{"compound": "Ti3Hf2CN4", "space_group": "C2/m, no. 12", "system": "+1% equibiaxial strain in (100)", "method": "DFT (LDA)", "d_max from N to its first coordination shell [angstrom]": 2.213, "strain perpendicular to the (100) plane [%]": -0.485}
{"compound": "LiCaAs", "space_group": "P-62m, no. 189", "method": "revPBE", "directional harmonic mean hole mass ⟨1/mh*⟩⁻¹ [m_e]": 0.283}
{"compound": "TiHfPb2O6", "space_group": "Fm-3m, no. 225", "system": "[110] axis strained uniaxially by -1.2%", "method": "DFT (PBEsol)", "cell volume per atom [Å3/atom]": 13.0}
{"compound": "SnSi3C2Ge2", "space_group": "Pm", "system": "+3.6% shear strain between [001] and [010]", "method": "DFT (PBEsol)", "remark": "doubtful: the k-mesh, or the interpolation on it, may be too coarse", "mean density of states in a window of roughly ±0.2 eV centred on EF [states/eV per atom]": 0.246}
{"compound": "TaLaO4", "space_group": "P2/c, no. 13", "system": "[001] axis strained uniaxially by -0.5%", "method": "WC", "directional harmonic mean hole mass ⟨1/mh*⟩⁻¹ [m_e]": 1.826, "elastic strain energy [meV per atom]": 0.202, "uniaxial tensile stress (negative in compression) [GPa]": -0.929}
{"compound": "Cd2SeTe", "space_group": "P-4m2", "method": "revTPSS", "calculated direct band gap [eV]": 0.604}
{"compound": "Mg2SSe", "space_group": "F-43m, no. 216", "method": "DFT (PBE)", "cell volume per atom [Å3/atom]": 24.9}
{"compound": "Li3AgH8N4", "space_group": "I-4, no. 82", "method": "HSE06@PBE", "calculated direct band gap [eV]": 3.556}
{"compound": "VC2", "space_group": "P6/mmm, no. 191", "system": "cell parameters taken from VB2", "method": "DFT (PBE)", "mean density of states in a window of roughly ±0.2 eV centred on EF [states/eV per atom]": 0.702, "⟨vF⟩ [10⁵ m/s]": 5.248, "max. atomic spin moment ms [Bohr magnetons]": 0.000}
{"compound": "CuCd", "space_group": "Amm2, no. 38", "system": "cell parameters taken from AuCu", "method": "DFT (r2SCAN)", "mean density of states in a window of roughly ±0.2 eV centred on EF [states/eV per atom]": 0.286, "⟨vF⟩ [10⁵ m/s]": 13.12}
{"compound": "Fe2BiTiO6", "space_group": "R3, no. 146", "system": "+1% equibiaxial strain in (0001)", "method": "CHGNet 0.3.0 (machine-learned potential)", "cell volume per atom [Å3/atom]": 12.2}
{"compound": "ScHf4N5", "space_group": "I4/m", "system": "-3% uniaxial strain along [110], other dimensions held", "method": "DFT (PBE)", "mean density of states in a window of roughly ±0.2 eV centred on EF [states/eV per atom]": 0.261, "uniaxial tensile stress (negative in compression) [GPa]": -17.13}
{"compound": "Ga8N5P3", "space_group": "P3m1, no. 156", "method": "PET-OMat-S (machine-learned potential)", "Hill shear modulus [GPa]": 63.55, "polycrystalline Young's modulus (Hill) [GPa]": 159.8, "C11 [GPa]": 185.5, "C12 [GPa]": 59.83, "C13 [GPa]": 65.13, "C33 [GPa]": 242.8}
{"compound": "Cu3Ni3Sb2", "space_group": "Pmm2, no. 25", "method": "DFT (PBE)", "mean density of states in a window of roughly ±0.2 eV centred on EF [states/eV per atom]": 0.526}
{"compound": "Al10Ni3PtRh", "space_group": "Pm, no. 6", "method": "MACE-MPA-0 (machine-learned potential)", "cell volume per atom [Å3/atom]": 16.1}
{"compound": "CoAl", "space_group": "P213", "method": "PET-OMat-S (machine-learned potential)", "lowest ω_opt(Γ) (< 0 if imaginary) [1/cm]": 127.5}